{"formula": "ordered Hf₀.₁₂₅Zr₀.₆₂₅Ti₀.₂₅", "sg": "Immm", "xc": "r²SCAN", "plasma frequency [eV]": 2.73, "√⟨v_F²⟩ [×10⁵ m/s]": 2.35, "product of electrical resistivity ρ and carrier mean free path λ [×10⁻¹⁶ Ω m²]": 17.5, "min. plasma freq. [eV]": 2.38, "largest intraband plasma frequency [eV]": 2.90, "resistivity–mean free path product along the best axis [×10⁻¹⁶ Ω m²]": 16.1}
{"formula": "La₂Pd₃PtSn₄", "sg": "P4̄m2", "xc": "r²SCAN", "Pt 5d orbital occupancy per atom": 9.1, "barycentre of the filled part of the Pt 5d band referenced to the Fermi energy [eV]": -3.33, "Sn 5s orbital occupancy per atom": 1.4, "barycentre of the filled part of the Sn 5s band referenced to the Fermi energy [eV]": -7.74, "Sn 5p orbital occupancy per atom": 2.7, "barycentre of the filled part of the Sn 5p band referenced to the Fermi energy [eV]": -2.99}
{"formula": "Y₃AlN", "sg": "Pm3̄m", "xc": "r²SCAN", "⟨V_Bader⟩(Y) [Å³]": 17.4, "⟨V_Bader⟩(Al) [Å³]": 40.9, "⟨V_Bader⟩(N) [Å³]": 15.6}
{"formula": "magnesium manganite", "sg": "I4₁/amd", "xc": "HSE", "theoretical smallest direct gap [eV]": 3.22}